Calculated properties

C on Si's site next to a vacancy of Si in zinc-blende SiGe [F-43m] (an ordered alloy, charge -1, Cs symmetry, local vibrational mode: the 2nd highest of 3) was studied in RPBE at r²SCAN's lattice (remark: the ground state's spin is unsure; the cell may be too small), where its harmonic vibrational frequency (64-site supercell, single k-point) equals 515 cm-1. Within HSE06 at r²SCAN's lattice, C on O's site next to Y on Zr's site in HfZrO4 [Pc] (polar orthorhombic phase, Hf and Zr in alternate (001) planes, charge +1, at a 3-fold site of O, C1 symmetry, local vibrational mode: the only one) (remark: its lab check passed, but had no case like this) is found to have a harmonic frequency ω of 947 cm-1. The band of the O-H stretch of OH bonded to Si (one mode per cell) at the reacting site before the step Mg-O-H* + HfCl4 → Mg-O-HfCl3* + HCl (earlier: MgCp2 binds at O-H and loses Cp as CpH, then H2O replaces the grafted group's Cp with OH, releasing CpH) on Q³ α-cristobalite SiO2(101) surface (4.9 SiOH nm⁻²) (in-plane cell area of 1.6 nm²) was studied in rev-vdW-DF2 (remark: such values missed their lab check in r2SCAN+rVV10; other bonds also changed, which the equation doesn't show), where its harmonic frequency ω equals 3636 cm-1. Within r²SCAN+rVV10, the band of the C-C stretch of CH bonded to two C and Ru (mixed with the bend of CH bonded to two C and Ru; the 3rd highest in wavenumber of 3 such; 2 modes per cell) at the reacting site after the step Si-H* + Ru(EtCp)(dmpd) → Si-Ru(EtCp)* + Hdmpd (dmpd = 2,4-dimethylpentadienyl) on Si(100)-(2×1), with one H on each dimer atom (1.2 nm² cell) (remark: the product may have lower forms) is found to have an ω_harm (intensity-weighted mean) of 1375 cm-1 and an ω_harm (D in place of H) of 1313 cm-1. The band of the scissor of NH2 bonded to Al and Hf (one mode per cell) at the reacting site after the step N-H* + N-Hf(NH2)3* → (N)2Hf(NH2)2* + NH3 (earlier: HfCl4 binds at N-H and loses Cl as HCl, then NH3 replaces the grafted group's Cl with NH2, releasing HCl (three times)) on AlN(10-10), with one NH2 on each top Al and one H on each top N (0.9 nm² cell) was studied in PBEsol (remark: the product may have lower forms), where its harmonic frequency ω equals 1391 cm-1. Within PBEsol at r²SCAN's lattice, the (v_Si–P_Si) defect complex in 3C-SiC [#216] (3C polytype, charge -1, Cs symmetry, local vibrational mode: the highest of 3, mainly a stretch of C-P) (remark: may lie within the host's longitudinal optical band) is found to have a harmonic frequency ω of 979 cm-1. Within r²SCAN+rVV10, the band of the skeletal bend at N bonded to two C and Ru (mixed with the skeletal bend at Ru bonded to N and 9 Ru; one mode per cell) at the reacting site after the step SiH3(NiPr2) → SiH3* + NiPr2* on bare (0001)-oriented Ru (in-plane cell area of 1.0 nm²) (remark: such values missed their lab check in r2SCAN+rVV10; the product may have lower forms) is found to have a harmonic frequency ω of 541 cm-1 and an ω_harm (D in place of H) of 501 cm-1. The band of the bend of OH bonded to two Hf (mixed with the bend of CH bonded to two C and Ru; the 2nd highest in wavenumber of 4 such; one mode per cell) at the reacting site after the step O-H* + RuCp2 → O-Ru(C5H5)* + CpH on hydroxylated monoclinic HfO2(-111) with terminal and bridging OH densities of 2.3 and 2.3 nm⁻² respectively (in-plane cell area of 1.3 nm²) was studied in rev-vdW-DF2 (remark: such values missed their lab check in r2SCAN+rVV10; the product may have lower forms), where its harmonic frequency ω equals 923 cm-1. Within r2SCAN, Ti on In's site next to interstitial O in bixbyite In2O3 [Ia-3] (charge -1, C1 symmetry, local vibrational mode: the 4th highest of 4, mostly of atoms other than the defect's O) (remark: its lab check passed, but had no case like this; may lie within the host's longitudinal optical band) is found to have a harmonic frequency ω of 665 cm-1, an ω_harm (¹⁶O→¹⁸O at defect O) of 661 cm-1 and a harmonic LVM frequency (¹⁸O instead of ¹⁶O on one atom 2.48 Å away from the defect oxygen) of 653 cm-1. The band of the rock of NH2 bonded to Si (mixed with the antisymmetric Si-N stretch of NH bonded to two Si; 3 modes per cell) at the reacting site before the step N-H* + Hf(OMe)4 → N-Hf(OMe)3* + MeOH on β-Si3N4(0001) with NH2 and NH coverages of 6.0 and 6.0 nm⁻² (in-plane cell area of 1.5 nm²) was studied in rev-vdW-DF2 (remark: such values missed their lab check in r2SCAN+rVV10; less sure, as it couples to atoms that were held), where its ω_harm (intensity-weighted mean) equals 876 cm-1. Within r²SCAN+rVV10, the band of the O-H stretch of hydrogen-bonded OH bonded to Ga and In (one mode per cell) at the reacting site before the step O-ZrCl3* + H2O → O-ZrCl2(OH)* + HCl (earlier: ZrCl4 binds at O-H and loses Cl as HCl) on a-InGaZnO4 with 6.9 surface OH sites per nm² (in-plane cell area of 1.2 nm²) (remark: such values missed their lab check in r2SCAN+rVV10; one small patch, and a learned potential made the glass; other bonds also changed, which the equation doesn't show) is found to have a harmonic frequency ω of 3370 cm-1 and an ω_harm (D in place of H) of 2458 cm-1. Within r2SCAN, the (B_Ga–B_Ga) defect complex in wurtzite GaN [#186] (charge +1, C1 symmetry, local vibrational mode: the 5th highest of 13 found about its light atoms) (remark: further local modes may be missing; may lie within the host's longitudinal optical band) is found to have a harmonic frequency ω of 762 cm-1 and a harmonic vibrational wavenumber after ¹¹B → ¹⁰B substitution at both B sites of the defect of 779 cm-1. Within HSE06 at r²SCAN's lattice, Si on La's site next to a vacancy of La in hexagonal La2O3 [P-3m1] (charge -2, C1 but nearly Cs symmetry, local vibrational mode: the highest of 5, mainly a stretch of O-Si) (remark: its lab check passed, but had no case like this) is found to have a harmonic frequency ω of 887 cm-1. Within r²SCAN+rVV10, a gain peak (mostly the C-H stretch of CH bonded to two C and Ru) in the infrared difference spectrum (after less before, reacting groups only, field normal to the surface, 20 cm-1 line width) of the step RuCp2 → Ru(C5H5)* + C5H5* on Ir(111), with a quarter layer of O in fcc hollows (2×2) (in-plane cell area of 1.0 nm²) (remark: such values missed their lab check in r2SCAN+rVV10; the product may have lower forms) is found to have a harmonic frequency ω of 3234 cm-1. Within rev-vdW-DF2, the band of the Mo-C stretch of CH bonded to two C and Mo (mixed with the symmetric Mo-C stretch of CH bonded to two C and two Mo; one mode per cell) at the reacting site after the step C5H5* → C5H4* + H* (earlier: Cp is adsorbed alone) on bare (110)-oriented Mo (in-plane cell area of 1.1 nm²) (remark: such values missed their lab check in r2SCAN+rVV10; the product may have lower forms) is found to have a harmonic frequency ω of 338 cm-1.